Computed values

Q: What does r2SCAN+rVV10 give for a surface O atom (bonded to Ti; accepting an H bond from N, accepting 2 H bonds from O; 0.3 Å below the adsorbate-free surface's top heavy atom) beside reacted SiMe3(NMe2) (turned into C5H16NSi (with H from the slab, with no bond to the surface)) on anatase TiO2(001) hydroxylated to 4.7 terminal OH groups/nm² (0.78 nm⁻² coverage) (remark: the real surface's full reconstruction is left out; other products may be lower)?
A: The d_O-Ti is 1.72 Å, the shortest H···acceptor distance among hydrogen bonds accepted from O is 1.54 Å and the H···A hydrogen-bond length (accepted from N) is 1.57 Å.

Q: What does r2SCAN+rVV10 give for an O atom (bonded to Ti of the surface) of the adsorbed product of the step RuO4 → RuO3* + O* on clean TiN(100) surface (0.86 nm⁻² coverage) (remark: may be in another magnetic state; the product may have lower forms)?
A: The oxygen–titanium bond distance to the surface is 1.63 Å and the vertical offset Δz from the highest non-H atom of the pre-adsorption surface is 2.1 Å.